[DFT-LDA] TiTaC2 in R-3m, #166, (10-10) facet, 3.6 Å film (remark: doubtful: it includes the strain energy of another functional's geometry): surface energy = 3.60 J/m2
[DFT (PBEsol)] PbSnTe2 in Pmma, #51, In(Pb) defect, 25% In: lattice constant a = 7.805 Å, lattice constant b = 4.360 Å, lattice constant c = 7.578 Å, mean distance from the doped site to its 6 nearest neighbours = 3.187 Å, change in volume per atom = -1.622 %
[MACE-MPA-0+D3(BJ) (machine-learned potential)] ZrSnS2Se2 in Pm, #6, 2D sheet, 2 layers: cleavage energy = 0.44 J/m2
[DFT (PBEsol)] Fe3Sn in Fm-3m, #225: lowest optical phonon at the zone centre (negative if imaginary) = 181.7 cm⁻¹
[DFT (PBE)] HfMoCN in P3, #143, neutral Mo(Hf) defect (3-fold site), 36-atom cell: density of states within about 0.4 eV of the Fermi level = 0.280 states/eV per atom
[EAM (force field)] TaWMo in I4mm, (110) surface, 6.7 Å film: surface energy = 2.23 J/m2
[PBEsol+D3(BJ)] InGaAl2O6 in Cm, #8 (remark: doubtful: it includes the strain energy of another functional's geometry): energy of formation = -2.40 eV/atom
[DFT (PBEsol)] GeHf2O6 in C222, #21: mean electron mass = 0.64 m_e
[B3LYP] K4SrSe2F2 in P4/mmm, Sb substituting for Se (4-fold site), 12.5% Sb (remark: doubtful): calculated widest gap near the Fermi level = 1.577 eV
[PET-MAD-S 1.6 (machine-learned potential)] sphalerite-type CdSe, (1 1 0) facet, 10.9 Å film: surface energy = 0.37 J/m2
[r2SCAN meta-GGA] Bi4Sb2Te9, sheet: hole mass (harmonic mean over directions) = 0.489 m_e
[DFT (PBE)] Ti2NbN3 in Immm, #71, neutral V(N) defect (site 1 of 2), 30-atom cell, from the pure elements: defect formation energy = 2.10 eV
[revPBE] Cd3ZnSe4 in P-43m: calculated widest gap near the Fermi level = 0.785 eV, calculated gap between filled and empty levels = 0.785 eV
[BLYP] HfZrTi2O8 in P2, #3: energy of mixing from ZrTiO4 and HfTiO4 in the P2/c structure = 0.089 meV/atom
[DFT (PBEsol)] 4H-Ag in P63/mmc (remark: doubtful): density of states within about 0.4 eV of the Fermi level = 0.275 states/eV per atom
[r2SCAN+D4] B2 KCl in Pm-3m, #221 (remark: doubtful: it includes the strain energy of another functional's geometry): energy of formation = -2.21 eV/atom; vs experimental value: KCl (NaCl type, Fm-3m): formation enthalpy -436 kJ/mol
[DFT (PBE)] W2B in I4/mcm, #140, Re(W) defect, under -2% of biaxial strain in the (001) plane, 6.25% Re: lattice constant a = 5.470 Å, lattice constant c = 4.872 Å, mean distance from the doped site to its 15 nearest neighbours = 2.749 Å, change in volume per atom = -0.193 %
[r2SCAN meta-GGA] MnAl2O4 spinel in Fd-3m, #227, neutral Al(Mn) defect, 28-atom cell: mean outward shift of the defect site's first shell of neighbours = -0.174 Å, largest shift of a host atom = 0.179 Å
[revPBE] Zr4S4Te3Se, 2D sheet: work function = 4.90 eV
[DFT-LDA] Cs2Ag2TiTe4 in P42/mcm, #132: calculated band gap = 0.95 eV
[DFT (PBEsol)] LaAlO3 in Imma, #74, Ge(Al) defect, 1 in 8: substitution energy = 6.04 eV
[vdW-DF] SbNbS4 in P-6m2, #187, W(Nb) defect, 8.33% W: density of states within about 0.4 eV of the Fermi level = 0.522 states/eV per atom
[HSEsol] InAlO3 in R3m, #160, (11-20) facet, 11.5 Å film: electron affinity = 4.50 eV
[PBE+U] Zn3S2Se in P3m1: calculated widest gap near the Fermi level = 2.029 eV, calculated gap between filled and empty levels = 2.029 eV